First-principles data

In vacancy near the interface of amorphous Al$_{2}$O$_{3}$ on bixbyite In$_{2}$O$_{3}$(001), located in bixbyite-type In$_{2}$O$_{3}$ at a distance of 3.7 Å from interface 1
functional: HISS
remark: one site in one model; a metastable level in HSE06; the same calculation in HSE06 missed its lab check
transition level above valence band of bixbyite In2O3 (0/-1): 2.67 eV
transition level above valence band of bixbyite In2O3 (-1/-2): 1.94 eV
transition level above valence band of bixbyite In2O3 (-2/-3): 2.33 eV